DFT results

When the etch step (*Ge)GeCl3 + HCl(g) → *GeH + GeCl4(g) (HCl breaking the last Ge-Ge back bond; once the site has reacted with 2 Cl2) on Cl-terminated Si0.5Ge0.5(100)-(2×1) with one Cl per dimer atom (Ge–Cl = 2.17/2.17/2.18 Å and Ge–Ge = 2.57 Å at the reacting Ge before scission of its 2.57 Å bond, 1.22 nm² supercell) is calculated with r2SCAN+rVV10 (remark: includes the strain of a crowded layer; may include the relief of strain in an etched pit; one random arrangement of the alloy), the change in outward dipole moment per cell after the reaction step and removal of any gaseous product, relative to the surface before the step is 0.18 e Å. When the etch step (*Si)Si(OH)3 + H2O(g) → *SiH + Si(OH)4(g) (H2O breaking the last Si-Si back bond; once the site has reacted with 2 H2O) on hydrogen-terminated silicon (110) with one Si-H bond per top-layer atom (periodic slab with a lateral area of 1.25 nm²) is calculated with r2SCAN+rVV10, the change in outward dipole moment per cell from the initial surface to the transition state is 0.09 e Å, the TS Hirshfeld charge (reacting O atom) is -0.13 e and the TS Hirshfeld charge (reacting H atom) is 0.13 e. When the etch step (*Ge)SiI3 + H2O(g) → *GeH + SiI3(OH)(g) (H2O breaking the last Si-Ge back bond) on hydrogen-terminated germanium (111) with one Ge-H bond per top-layer atom (periodic slab with a lateral area of 1.25 nm²) is calculated with r2SCAN+rVV10, the change in outward dipole moment per cell from the initial surface to the transition state is 0.35 e Å, the TS Hirshfeld charge (reacting Ge atom) is -0.08 e, the TS Hirshfeld charge (reacting Si atom) is 0.26 e, the TS Hirshfeld charge (reacting O atom) is -0.13 e, the TS Hirshfeld charge (reacting H atom) is 0.09 e and the change in outward dipole moment per cell after the reaction step and removal of any gaseous product, relative to the surface before the step is 0.15 e Å. We ran r2SCAN+rVV10 on the etch step (*N)2(*NH)SiCl + H2O(g) → (*N)(*NH)SiCl(OH) + *NH (H2O breaking the Si-N back bond (to *N)) on β-Si3N4(0001) with 6.0 Cl and 6.0 NH per nm² (1.50 nm² cell) and found that its outward supercell dipole with surface-bound products minus that of the starting surface is 0.07 e Å. When the etch step (*O)2SiF2 + H(g) → (*O)SiHF2 + *O• (H• breaking the Si-O back bond, from the Si side) on α-quartz SiO2(0001) surface with 9.7 F atoms/nm² (periodic slab with a lateral area of 1.44 nm²) is calculated with r2SCAN+rVV10, the change in outward dipole moment per cell from the initial surface to the transition state is -0.06 e Å and the outward supercell dipole with surface-bound products minus that of the starting surface is 0.17 e Å. When the reaction O-H* + AlBr3 → O-AlBr2* + HBr (first ligand exchange) on hydroxylated monoclinic HfO2(-111) surface bearing 2.3 terminal OH and 2.3 bridging OH per nm² (periodic cell with a 1.31 nm² cross section) is calculated with r2SCAN+rVV10 (remark: other bonds change too; the saddle covers only part of the step; the saddle may be that of another motion), the change in outward dipole moment per cell from the initial surface to the transition state is -0.50 e Å.